Computed values

Stillinger-Weber (force field) predicts that Cd3ZnS2Se2 (space group R3m) has a softest optical mode frequency at q = 0 (negative if unstable) of 56.66 cm⁻¹.
DD-r2SCANH gives LuAlO3 (lutetium orthoaluminate) (space group Imma) a calculated bandgap of 7.51 eV.